- LuGe$_2$NbO$_8$ in I$\bar{4}$: PET-MAD-S 1.6+D3(BJ) (machine-learned potential) stiffness matrix element C44 66.25 GPa, Hill-averaged Poisson ratio 0.316, speed of sound (longitudinal, polycrystalline) 6.679 km/s, transverse wave speed c$_T$ in a polycrystalline solid 3.462 km/s, elastic-constant Debye temperature T$_D$ 530.2 K
- GaZnHfSc in P4mm: PET-OMat-S (machine-learned potential) stiffness matrix element C44 72.29 GPa, Hill-averaged Poisson ratio 0.366, speed of sound (longitudinal, polycrystalline) 3.978 km/s, transverse wave speed c$_T$ in a polycrystalline solid 1.830 km/s, elastic-constant Debye temperature T$_D$ 232.2 K
- Ni$_7$Ir in Fm$\bar{3}$m: DFT (PBEsol) stiffness matrix element C44 154.5 GPa, largest atomic spin magnetic moment 0.808 μ_B, Hill-averaged Poisson ratio 0.298, speed of sound (longitudinal, polycrystalline) 5.879 km/s, transverse wave speed c$_T$ in a polycrystalline solid 3.151 km/s, elastic-constant Debye temperature T$_D$ 471.9 K
- Ir$_2$Si in Fm$\bar{3}$m: vdW-DF3-opt1 stiffness matrix element C44 40.12 GPa, Hill-averaged Poisson ratio 0.381, speed of sound (longitudinal, polycrystalline) 4.806 km/s, transverse wave speed c$_T$ in a polycrystalline solid 2.107 km/s, elastic-constant Debye temperature T$_D$ 288.5 K
- PtCoGe$_2$Si$_2$ in R$\bar{3}$m: PET-OMat-S (machine-learned potential) stiffness matrix element C44 33.91 GPa, Hill-averaged Poisson ratio 0.384, speed of sound (longitudinal, polycrystalline) 4.601 km/s, transverse wave speed c$_T$ in a polycrystalline solid 1.997 km/s, elastic-constant Debye temperature T$_D$ 268.4 K
- Al$_2$Ga$_2$P$_3$Sb in P3m1: SevenNet-0 (machine-learned potential) stiffness matrix element C44 21.30 GPa, Hill-averaged Poisson ratio 0.334, calculated Vickers hardness (empirical relation) 3.897 GPa, speed of sound (longitudinal, polycrystalline) 5.261 km/s, transverse wave speed c$_T$ in a polycrystalline solid 2.624 km/s, elastic-constant Debye temperature T$_D$ 310.0 K
- In2B5N6P in R3m: PET-MAD-S 1.6 (machine-learned potential) stiffness matrix element C44 78.07 GPa, Hill-averaged Poisson ratio 0.397, speed of sound (longitudinal, polycrystalline) 7.303 km/s, transverse wave speed c$_T$ in a polycrystalline solid 3.020 km/s, elastic-constant Debye temperature T$_D$ 485.1 K
- Pd$_4$Zr$_3$As$_4$ in I$\bar{4}$2m: PET-OMAD-S (machine-learned potential) stiffness matrix element C44 45.44 GPa, Hill-averaged Poisson ratio 0.355, speed of sound (longitudinal, polycrystalline) 4.541 km/s, transverse wave speed c$_T$ in a polycrystalline solid 2.154 km/s, elastic-constant Debye temperature T$_D$ 267.0 K
- InNi$_3$Al$_2$ in R$\bar{3}$m: PET-OMat-S (machine-learned potential) stiffness matrix element C44 36.92 GPa, Hill-averaged Poisson ratio 0.352, speed of sound (longitudinal, polycrystalline) 5.215 km/s, transverse wave speed c$_T$ in a polycrystalline solid 2.491 km/s, elastic-constant Debye temperature T$_D$ 343.1 K
- Ga$_2$V$_3$HfC$_2$ in P3m1: PET-OMat-S (machine-learned potential) stiffness matrix element C44 126.0 GPa, Hill-averaged Poisson ratio 0.218, speed of sound (longitudinal, polycrystalline) 6.071 km/s, transverse wave speed c$_T$ in a polycrystalline solid 3.647 km/s, elastic-constant Debye temperature T$_D$ 509.1 K
- NiZrGe in P6$_3$mc: PET-OMat-S (machine-learned potential) stiffness matrix element C44 97.14 GPa, Hill-averaged Poisson ratio 0.255, speed of sound (longitudinal, polycrystalline) 5.694 km/s, transverse wave speed c$_T$ in a polycrystalline solid 3.264 km/s, elastic-constant Debye temperature T$_D$ 427.7 K
- AlZn$_2$LiSe$_4$ in I$\bar{4}$2m: MACE-MPA-0 (machine-learned potential) stiffness matrix element C44 33.50 GPa, Hill-averaged Poisson ratio 0.292, speed of sound (longitudinal, polycrystalline) 4.332 km/s, transverse wave speed c$_T$ in a polycrystalline solid 2.346 km/s, elastic-constant Debye temperature T$_D$ 271.9 K
- AuNb$_7$ in P4/mmm: PET-OMAD-S (machine-learned potential) stiffness matrix element C44 37.25 GPa, Hill-averaged Poisson ratio 0.381, speed of sound (longitudinal, polycrystalline) 4.609 km/s, transverse wave speed c$_T$ in a polycrystalline solid 2.018 km/s, elastic-constant Debye temperature T$_D$ 261.8 K
- Ni$_2$PtCu$_3$ in P3m1: EAM (force field) stiffness matrix element C44 47.10 GPa, Hill-averaged Poisson ratio 0.334, speed of sound (longitudinal, polycrystalline) 4.331 km/s, transverse wave speed c$_T$ in a polycrystalline solid 2.164 km/s, elastic-constant Debye temperature T$_D$ 316.9 K
- AgSrTeCl in P4/nmm: PET-OMAD-S (machine-learned potential) stiffness matrix element C44 7.23 GPa, Hill-averaged Poisson ratio 0.360, speed of sound (longitudinal, polycrystalline) 3.054 km/s, transverse wave speed c$_T$ in a polycrystalline solid 1.429 km/s, elastic-constant Debye temperature T$_D$ 162.6 K
- NiPt$_2$Ba in R$\bar{3}$m: MACE-MPA-0 (machine-learned potential) stiffness matrix element C44 11.07 GPa, Hill-averaged Poisson ratio 0.312